Simulation summary

1. O2RhF6 (space group P-1): r²SCAN+rVV10 universal elastic anisotropy (AU) 0.79
2. Pt7Pd3 (space group C2/m): r²SCAN universal elastic anisotropy (AU) 0.37
3. Fe5VHf2B2 (space group P4/mbm): r²SCAN universal elastic anisotropy (AU) 0.05
4. PtPdCo2Si2 (space group P4mm): r²SCAN universal elastic anisotropy (AU) 0.33
5. LaFeRuP2 (space group I-4m2): r²SCAN universal elastic anisotropy (AU) 1.6
6. GaLaN (space group Cmcm): r²SCAN universal elastic anisotropy (AU) 2.9
7. Fe2Gd2I (space group P63/mmc): r²SCAN universal elastic anisotropy (AU) 0.42
8. Pt3NbLa2Si4 (space group P-4m2): r²SCAN universal elastic anisotropy (AU) 0.06